Computed values

Formula  Space group  experiment  Theory  Shear modulus [GPa]  Young's modulus [GPa]  Transverse contraction ratio  Density ρ [g cm⁻³]  Inverse volume compressibility [GPa]  Universal anisotropic index
Ca<sub>2</sub>SnS<sub>4</sub>  Pbam  Ca2SnS4 (orthorhombic, Pnma): density = 2.9256 g/cm³ (calculated from X-ray cell)  DFT (r2SCAN)  32.6  82.9  0.27  3.39  60.6  0.27
Ba<sub>4</sub>Ga<sub>3</sub>Si<sub>20</sub> clathrate  -  -  DFT (r2SCAN)  56.0  136  0.22  3.87  79.8  0.06
Hf<sub>2</sub>CoSi<sub>2</sub>  C2/m  -  DFT (r2SCAN)  112  276  0.23  10.2  173  0.16
Zn<sub>3</sub>FeO<sub>4</sub>  Amm2  -  r2SCAN+U  31.3  87.5  0.40  5.47  142  3.4
Ca<sub>2</sub>SnSe<sub>4</sub>  Pnma  -  r2SCAN+rVV10  15.0  39.7  0.32  4.07  36.7  0.35
Sr2ZnP2  Ibam  -  r2SCAN+rVV10  31.4  79.3  0.26  4.06  56.0  0.13
CoIr<sub>2</sub>  Immm  -  DFT (r2SCAN)  169  427  0.26  18.6  300  0.41
Sr3FeGe2O9  P-3m1  -  r2SCAN+U  98.2  243  0.23  5.99  152  0.48